Task: estimate the MACE-MPA-0 (machine-learned potential) result for ZnTiZr4(110) surface [P4/mmm, no. 123] (4.4 Å film).
Answer: specific surface energy 1.34 J/m2

Task: estimate the r²SCAN result for In3AgAu2YCa2(010) surface [Amm2, no. 38] (13.5 Å film) (remark: doubtful).
Answer: DOS near EF (about ±0.2 eV) 0.602 states/eV per atom

Q: What does LDA give for a neutral Sc-site vacancy (15-fold site) in Sc10As3Se3 [P31m, no. 157] (48-atom cell, from the pure elements) (remark: doubtful: it includes the strain energy of another functional's geometry)?
A: The defect formation enthalpy ΔHf is 2.22 eV.

Q: What does r²SCAN+SOC give for Sc2YSb3(100) surface [I4/mmm, no. 139] (8.4 Å film) (remark: doubtful: it includes the strain energy of another functional's geometry)?
A: The specific surface energy is 1.06 J/m2.

Task: estimate the GGA-PBEsol result for LiKS(100) surface [P4/nmm, no. 129] (8.5 Å film).
Answer: conduction band minimum below the vacuum level 1.53 eV

Task: estimate the LDA result for an isolated sheet of Sn4HfS9Se [Cm, no. 8] (1 layer).
Answer: calculated min. direct gap 0.861 eV

Task: estimate the GGA-PBEsol result for heazlewoodite-type nickel subselenide(10-10) surface (5.1 Å film).
Answer: WF 4.86 eV

Q: What does r²SCAN give for RuY2Ca(110) surface [P4/mmm, no. 123] (9.6 Å film)?
A: The specific surface energy is 0.98 J/m2.

Task: estimate the LDA result for Pb incorporated on the Bi sublattice in BiLa2SbTe2 [P-4m2, no. 115] (1 in 4).
Answer: calculated gap between the highest occupied and lowest unoccupied levels 0.000 eV

Task: estimate the r²SCAN+rVV10 result for the (101) surface of Ba3Lu2O6 [I4/mmm] (4.2 Å film).
Answer: conduction band minimum below the vacuum level 1.32 eV

Q: What does HSE06 give for Ge substituting for Al in beta1-Cu3Al [Fm-3m] (1 in 8)?
A: The DOS near EF (about ±0.4 eV) is 0.230 states/eV per atom.

Task: estimate the SCAN result for Heusler Ru2MnSb.
Answer: net spin moment 1.01 μ_B/atom